Relaxed structures from a DFT study of C on S's site beside C on S's site across the layer in free-standing monolayer 2H-MoS2

They can include metastable forms and reference structures, such as a clean host or a free molecule. Learned potentials proposed many of the starting structures, and made any amorphous part.

A slab (C2Mo36S70, charge +1, net moment 1 μB), relaxed in rev-vdW-DF2:
108
Lattice="19.0201 0 0 -9.5101 16.4719 0 0 0 19" pbc="T T F"
S 3.164 1.817 7.938
S 6.347 1.827 7.934
S 9.51 1.829 7.929
S 12.674 1.828 7.933
S 15.858 1.818 7.938
S -1.577 4.598 7.921
S 1.576 4.596 7.924
S 4.749 4.573 7.938
S 7.924 4.574 7.932
S 11.095 4.574 7.932
S 14.27 4.574 7.937
S -3.171 7.334 7.934
S 0 7.336 7.933
S 3.171 7.334 7.934
S 6.341 7.319 7.932
S 9.51 7.318 7.931
S 12.678 7.32 7.932
S -4.756 10.067 7.931
S -1.585 10.074 7.929
S 1.586 10.074 7.929
S 4.756 10.067 7.93
S 7.925 10.063 7.932
S 11.095 10.063 7.932
S -6.334 12.804 7.933
S -3.164 12.809 7.93
S 0 12.812 7.93
S 3.165 12.81 7.93
S 6.335 12.805 7.932
S 9.511 12.811 7.937
S -4.74 15.545 7.931
S 4.74 15.546 7.93
S -7.908 15.556 7.927
S -1.581 15.555 7.93
S 1.582 15.555 7.93
S 7.91 15.558 7.93
C -0.002 1.818 8.636
Mo 6.348 -0.001 9.501
Mo 9.511 0 9.5
Mo 12.674 0 9.5
Mo 4.752 2.728 9.501
Mo 7.93 2.743 9.501
Mo 11.091 2.744 9.5
Mo 14.269 2.73 9.5
Mo -1.578 2.779 9.5
Mo 1.58 2.776 9.5
Mo -3.166 5.503 9.5
Mo -0.002 5.501 9.5
Mo 3.163 5.503 9.5
Mo 6.338 5.49 9.501
Mo 9.51 5.489 9.501
Mo 12.682 5.49 9.5
Mo -4.758 8.239 9.5
Mo -1.587 8.249 9.5
Mo 1.587 8.249 9.5
Mo 4.758 8.24 9.5
Mo 7.927 8.233 9.501
Mo 11.093 8.233 9.501
Mo -6.339 10.978 9.501
Mo -3.171 10.982 9.501
Mo 0 10.985 9.5
Mo 3.171 10.983 9.5
Mo 6.339 10.978 9.501
Mo 9.51 10.979 9.501
Mo -7.915 13.725 9.501
Mo -4.749 13.719 9.501
Mo -1.582 13.726 9.5
Mo 1.583 13.726 9.5
Mo 4.751 13.719 9.5
Mo 7.916 13.727 9.501
Mo -9.506 16.462 9.501
Mo -6.325 16.455 9.5
Mo 6.323 16.456 9.5
C -0.002 1.818 10.364
S 3.163 1.818 11.062
S 6.347 1.827 11.067
S 9.511 1.829 11.071
S 12.674 1.828 11.067
S 15.858 1.819 11.062
S -1.577 4.598 11.079
S 1.576 4.595 11.077
S 4.749 4.573 11.063
S 7.924 4.574 11.069
S 11.096 4.574 11.069
S 14.27 4.574 11.063
S -3.171 7.334 11.067
S 0 7.336 11.067
S 3.171 7.334 11.067
S 6.341 7.319 11.069
S 9.51 7.317 11.07
S 12.678 7.32 11.069
S -4.756 10.066 11.071
S -1.585 10.074 11.071
S 1.586 10.074 11.071
S 4.756 10.067 11.07
S 7.925 10.063 11.07
S 11.095 10.063 11.07
S -6.334 12.804 11.069
S -3.164 12.809 11.071
S 0.001 12.812 11.071
S 3.165 12.81 11.07
S 6.335 12.805 11.069
S 9.51 12.811 11.065
S -4.74 15.546 11.07
S 4.74 15.546 11.07
S -7.907 15.556 11.074
S -1.58 15.555 11.07
S 1.582 15.555 11.07
S 7.91 15.558 11.072

A slab (C2Mo36S70), relaxed in rev-vdW-DF2:
108
Lattice="19.0201 0 0 -9.5101 16.4719 0 0 0 19" pbc="T T F"
S 3.174 1.816 7.932
S 6.348 1.825 7.932
S 9.51 1.829 7.932
S 12.672 1.825 7.93
S 15.846 1.815 7.93
S -1.574 4.587 7.931
S 1.574 4.587 7.932
S 4.747 4.571 7.94
S 7.923 4.575 7.933
S 11.096 4.575 7.932
S 14.272 4.572 7.938
S -3.169 7.33 7.931
S 0 7.338 7.932
S 3.169 7.33 7.932
S 6.339 7.32 7.933
S 9.51 7.321 7.933
S 12.681 7.32 7.932
S -4.754 10.067 7.932
S -1.585 10.072 7.93
S 1.585 10.072 7.93
S 4.754 10.066 7.932
S 7.926 10.067 7.932
S 11.094 10.067 7.932
S -6.331 12.807 7.931
S -3.165 12.809 7.93
S 0 12.811 7.931
S 3.164 12.808 7.93
S 6.331 12.807 7.931
S 9.51 12.82 7.938
S -4.74 15.548 7.932
S 4.74 15.548 7.93
S -7.91 15.561 7.931
S -1.58 15.553 7.93
S 1.579 15.553 7.929
S 7.91 15.561 7.93
C 0 1.831 8.63
Mo 1.588 2.748 9.501
Mo 4.76 2.73 9.501
Mo 7.927 2.744 9.5
Mo 11.093 2.744 9.499
Mo 14.259 2.73 9.499
Mo 17.431 2.747 9.5
Mo -3.16 5.503 9.5
Mo 0 5.509 9.501
Mo 3.159 5.503 9.501
Mo 6.337 5.489 9.501
Mo 9.51 5.49 9.5
Mo 12.682 5.489 9.499
Mo -4.755 8.238 9.5
Mo -1.587 8.247 9.5
Mo 1.587 8.247 9.501
Mo 4.755 8.238 9.501
Mo 7.924 8.236 9.5
Mo 11.096 8.236 9.5
Mo -6.338 10.98 9.5
Mo -3.168 10.982 9.5
Mo 0 10.984 9.5
Mo 3.169 10.982 9.5
Mo 6.338 10.981 9.5
Mo 9.51 10.984 9.5
Mo -7.909 13.729 9.5
Mo -4.747 13.72 9.5
Mo -1.583 13.725 9.5
Mo 1.583 13.725 9.5
Mo 4.747 13.72 9.499
Mo 7.909 13.73 9.499
Mo -6.324 16.463 9.501
Mo -3.16 16.468 9.501
Mo 0 16.47 9.5
Mo 3.16 16.468 9.499
Mo 6.324 16.463 9.499
Mo 9.51 16.468 9.5
C 0 1.83 10.371
S 3.174 1.815 11.07
S 6.348 1.825 11.069
S 9.511 1.83 11.068
S 12.672 1.825 11.068
S 15.846 1.815 11.068
S -1.575 4.586 11.069
S 1.573 4.587 11.07
S 4.748 4.571 11.062
S 7.924 4.575 11.068
S 11.097 4.575 11.067
S 14.272 4.571 11.06
S -3.169 7.33 11.069
S 0 7.338 11.069
S 3.169 7.331 11.069
S 6.34 7.32 11.068
S 9.51 7.321 11.067
S 12.681 7.32 11.067
S -4.755 10.066 11.068
S -1.585 10.072 11.071
S 1.585 10.073 11.071
S 4.755 10.067 11.068
S 7.926 10.068 11.068
S 11.094 10.067 11.067
S -6.331 12.807 11.069
S -3.165 12.809 11.071
S 0 12.812 11.069
S 3.165 12.809 11.07
S 6.331 12.808 11.068
S 9.51 12.82 11.061
S -4.74 15.548 11.069
S 4.74 15.548 11.067
S -7.91 15.56 11.069
S -1.58 15.553 11.07
S 1.58 15.554 11.07
S 7.91 15.561 11.068

A slab (C2Mo36S70, charge -1, net moment 1 μB), relaxed in rev-vdW-DF2:
108
Lattice="19.0201 0 0 -9.5101 16.4719 0 0 0 19" pbc="T T F"
S 3.167 1.825 7.924
S 6.343 1.825 7.931
S 9.509 1.828 7.934
S 12.677 1.825 7.928
S 15.854 1.824 7.92
S -1.577 4.576 7.922
S 1.578 4.576 7.923
S 4.748 4.572 7.942
S 7.923 4.574 7.935
S 11.097 4.574 7.933
S 14.272 4.572 7.939
S -3.166 7.326 7.93
S 0 7.323 7.935
S 3.167 7.325 7.931
S 6.337 7.32 7.935
S 9.51 7.321 7.936
S 12.683 7.321 7.934
S -4.753 10.068 7.934
S -1.584 10.068 7.932
S 1.583 10.068 7.932
S 4.752 10.067 7.934
S 7.924 10.068 7.933
S 11.096 10.069 7.934
S -6.334 12.812 7.93
S -3.167 12.811 7.932
S 0 12.811 7.933
S 3.167 12.811 7.931
S 6.334 12.811 7.928
S 9.51 12.82 7.94
S -7.921 15.563 7.922
S -4.752 15.556 7.935
S -1.584 15.554 7.932
S 1.583 15.554 7.931
S 4.753 15.555 7.932
S 7.922 15.563 7.921
C 0 1.83 8.647
Mo 3.171 -0.001 9.501
Mo 15.849 -0.001 9.498
Mo 4.76 2.732 9.502
Mo 7.924 2.741 9.501
Mo 11.096 2.741 9.5
Mo 14.26 2.731 9.498
Mo 1.6 2.754 9.501
Mo 17.42 2.754 9.5
Mo -3.161 5.502 9.5
Mo 0 5.492 9.501
Mo 3.16 5.502 9.502
Mo 6.338 5.49 9.502
Mo 9.51 5.488 9.501
Mo 12.682 5.49 9.5
Mo -4.751 8.237 9.501
Mo -1.586 8.241 9.501
Mo 1.586 8.241 9.502
Mo 4.751 8.237 9.502
Mo 7.923 8.237 9.501
Mo 11.097 8.237 9.5
Mo -6.337 10.984 9.5
Mo -3.167 10.983 9.501
Mo 0 10.983 9.502
Mo 3.167 10.983 9.501
Mo 6.337 10.984 9.5
Mo 9.51 10.983 9.5
Mo -7.911 13.729 9.5
Mo -4.751 13.723 9.501
Mo -1.584 13.726 9.501
Mo 1.584 13.726 9.5
Mo 4.751 13.723 9.499
Mo 7.91 13.729 9.499
Mo -3.165 16.47 9.502
Mo 0 16.469 9.501
Mo 3.165 16.47 9.499
Mo 9.51 16.455 9.5
C 0 1.83 10.353
S 3.166 1.824 11.079
S 6.343 1.825 11.073
S 9.511 1.828 11.067
S 12.678 1.825 11.07
S 15.853 1.823 11.077
S -1.578 4.575 11.078
S 1.577 4.575 11.08
S 4.748 4.571 11.062
S 7.924 4.574 11.068
S 11.098 4.573 11.067
S 14.272 4.571 11.059
S -3.167 7.325 11.072
S 0 7.323 11.068
S 3.167 7.326 11.073
S 6.338 7.321 11.068
S 9.51 7.321 11.065
S 12.683 7.32 11.067
S -4.753 10.067 11.068
S -1.584 10.068 11.071
S 1.584 10.069 11.071
S 4.753 10.068 11.068
S 7.924 10.069 11.067
S 11.096 10.069 11.067
S -6.335 12.812 11.072
S -3.167 12.811 11.07
S 0 12.812 11.069
S 3.168 12.812 11.069
S 6.334 12.813 11.07
S 9.509 12.82 11.059
S -7.922 15.562 11.078
S -4.753 15.556 11.068
S -1.583 15.555 11.07
S 1.584 15.555 11.069
S 4.753 15.556 11.065
S 7.921 15.562 11.077

A slab (C2Mo36S70, charge -2), relaxed in rev-vdW-DF2:
108
Lattice="19.0201 0 0 -9.5101 16.4719 0 0 0 19" pbc="T T F"
S 3.16 1.837 7.915
S 6.34 1.824 7.929
S 9.51 1.825 7.935
S 12.68 1.824 7.927
S 15.86 1.836 7.913
S -1.585 4.564 7.914
S 1.585 4.564 7.915
S 4.75 4.573 7.943
S 7.923 4.572 7.935
S 11.097 4.572 7.934
S 14.27 4.573 7.941
S -3.165 7.324 7.928
S 0 7.308 7.938
S 3.165 7.323 7.929
S 6.336 7.321 7.935
S 9.51 7.321 7.937
S 12.684 7.322 7.935
S -4.751 10.069 7.935
S -1.583 10.065 7.934
S 1.582 10.065 7.934
S 4.751 10.068 7.935
S 7.922 10.069 7.934
S 11.098 10.07 7.935
S -6.335 12.815 7.928
S -3.169 12.814 7.934
S 0 12.811 7.934
S 3.169 12.813 7.933
S 6.335 12.814 7.927
S 9.51 12.817 7.941
S -7.935 15.563 7.915
S -4.766 15.564 7.938
S -1.587 15.555 7.933
S 1.586 15.555 7.932
S 4.766 15.563 7.936
S 7.936 15.563 7.914
C -0.001 1.832 8.663
Mo 3.155 0.009 9.501
Mo 6.34 0 9.501
Mo 12.68 -0.001 9.499
Mo 15.865 0.009 9.499
Mo 4.764 2.735 9.502
Mo 7.923 2.739 9.501
Mo 11.097 2.738 9.5
Mo 14.256 2.734 9.499
Mo 1.604 2.757 9.5
Mo 17.414 2.758 9.5
Mo -3.165 5.503 9.5
Mo 0 5.473 9.501
Mo 3.165 5.503 9.502
Mo 6.34 5.491 9.502
Mo 9.51 5.486 9.501
Mo 12.68 5.491 9.5
Mo -4.748 8.237 9.501
Mo -1.585 8.236 9.501
Mo 1.585 8.236 9.502
Mo 4.748 8.237 9.501
Mo 7.921 8.238 9.501
Mo 11.099 8.238 9.501
Mo -6.335 10.987 9.501
Mo -3.166 10.984 9.501
Mo 0 10.982 9.501
Mo 3.165 10.984 9.501
Mo 6.335 10.987 9.5
Mo 9.51 10.981 9.5
Mo -7.912 13.724 9.5
Mo -4.755 13.727 9.501
Mo -1.585 13.726 9.501
Mo 1.584 13.726 9.501
Mo 4.755 13.727 9.5
Mo 7.912 13.724 9.499
Mo 0 16.467 9.501
Mo 9.51 16.45 9.5
C -0.001 1.832 10.336
S 3.159 1.836 11.086
S 6.34 1.824 11.074
S 9.511 1.825 11.067
S 12.681 1.824 11.072
S 15.86 1.836 11.085
S -1.586 4.563 11.086
S 1.585 4.563 11.087
S 4.75 4.573 11.06
S 7.924 4.572 11.067
S 11.097 4.571 11.067
S 14.27 4.572 11.059
S -3.165 7.323 11.073
S 0 7.307 11.064
S 3.165 7.323 11.074
S 6.336 7.322 11.067
S 9.51 7.321 11.064
S 12.684 7.321 11.067
S -4.751 10.069 11.067
S -1.583 10.065 11.069
S 1.583 10.066 11.069
S 4.751 10.069 11.067
S 7.923 10.07 11.067
S 11.097 10.07 11.067
S -6.336 12.815 11.073
S -3.169 12.814 11.069
S 0 12.812 11.068
S 3.17 12.814 11.068
S 6.335 12.815 11.072
S 9.509 12.817 11.059
S -7.936 15.563 11.086
S -4.767 15.564 11.064
S -1.587 15.555 11.069
S 1.587 15.555 11.068
S 4.767 15.564 11.062
S 7.935 15.563 11.085
